We ran r²SCAN+rVV10 on HfZr2Pt3Ni3Zn3 (Imm2) (remark: doubtful: the cell and its end members may not have kept one structure) and found that its energy of mixing ΔE_mix (reference states: HfPtNiZn and ZrPtNiZn, both in space group F-43m) is 0.078 meV per atom.